Computed values

With r2SCAN+rVV10, we obtain for an unsupported w-ZnO(10-10) film (P6_3mc, 6 cation layers) (dopants in the second cation layer: 1 Mg for Zn in a bare 2×1 cell of 34 Å²) (remark: not checked against measurements) a solution energy (taking up rock-salt MgO and giving off wurtzite ZnO) of 0.252 eV per Mg and a dopant-induced shift in the vacuum-level step ΔE_vac (dopant side minus far side) of 0.01 eV.

With r2SCAN on HSE06 geometries, we obtain for Na on the Al site in alpha-alumina (charge 0, spin 1, about C1 symmetry, nucleus: O with 4 Al at 1.84 to 2.05 Å, 2.77 Å from the atom with the most spin) an electric quadrupole interaction constant eQV_zz/h of O-17 of 1.46 MHz and an atomic spin population (Voronoi partitioning) of 0.027 electrons.

Calculations on the reaction H2O(g) + Cl* → OH* + HCl(g) (exchange with a surface group; the molecule's H atom bonds to the surface group's Cl atom, and the rest of the molecule stays on the surface) at a surface Al atom on otherwise bare AlN(10-10) (neighbouring N capped by H, 1.23 nm² simulation cell) with transition-state theory on HSE06-D3(BJ)//r2SCAN+rVV10 (remark: not checked against measurements; a barrierless path may exist; the products lie above the transition state; the saddle may be that of another motion) yield a log10 of the number of barrier crossings per second per free site from the gas at 1 Torr, 1100 °C of 1.6, a log10 of the number of barrier crossings per second per free site from the gas at 1 Torr, 1350 °C of 2.0 and a log10 of the number of barrier crossings per second per free site from the gas at 1 Torr, 1600 °C of 2.2.

Calculations on an isolated [110] wire in vacuum, 2.29 nm in diameter, of cubic silver [Fm-3m] (69-atom repeat unit) with RPBE on rescaled r2SCAN geometries (remark: this method missed its lab check on elements' work functions) yield a work function Φ of 4.06 eV.

With r²SCAN, we obtain for F bound to the V vacancy in hexagonal vanadium disilicide [P6222] (remark: not checked against measurements) a log10 of the vacancy concentration per host atom required to trap 50% of the F at 100 °C of -37.2, a log10 of the vacancy concentration per host atom required to trap 50% of the F at 400 °C of -21.1 and a log10 of the vacancy concentration per host atom required to trap 50% of the F at 800 °C of -13.6.

With HSE, we obtain for oxygen interstitial close to the amorphous HfO2/amorphous InGaZnO4 interface (host a-InGaZnO4, depth from interface 2: 4.5 Å, bonded neighbors: 2 O at q = +2, 1 In and 2 Zn at q = -2) (remark: one site in one model; a metastable level; the glass itself may hold the carrier; its depth differs with its charge; this method missed its lab check; includes rebonding) a configuration-coordinate difference ΔQ between the 0 and -1 charge states of 14.3 amu^½ Å.

Calculations on Pt on the Ti site in tetragonal barium titanate [P4mm] with DD-RSH-CAM (remark: the perfect host is probably unstable at 0 K; this charge state isn't settled) yield a shortest Pt–O bond length, q = +4 of 1.87 Å, a platinum displacement from the lattice site in the +4 charge state of 0.19 Å, a shortest Pt–O bond length, q = +1 of 1.91 Å, a platinum displacement from the lattice site in the +1 charge state of 0.19 Å, a shortest Pt–O bond length, q = 0 of 1.98 Å and a platinum displacement from the lattice site in the 0 charge state of 0.17 Å.

With r2SCAN+rVV10, we obtain for a free-standing (111) film of 6 cation layers cut from polar orthorhombic (Pca21) Hf0.5Zr0.5O2 (polar axis c, Hf and Zr in alternate planes, with 1 × (OH⁻ added on the positive face and H⁺ added on the negative face), doped with 1 Sr for Hf and 1 O vacancy per 45 Å² cell, dopants in the outermost cation layer at the polarization's negative face) (remark: not checked against measurements; includes a lasting rearrangement of the host; sensitive to the arrangement of H) a doping-induced change in the vacuum level difference (positive polar surface minus negative polar surface) of 0.82 eV.